Computed values

OsAsP (P2/m) by r2SCAN → O2 mass uptake (step 1) 13.5 %
CoSbS (P2_13) by r2SCAN+rVV10 → O2 mass uptake (step 1) 13.8 %
Ga2SiSe (I-42d) by r2SCAN+rVV10 → O2 mass uptake (step 1) 13.0 %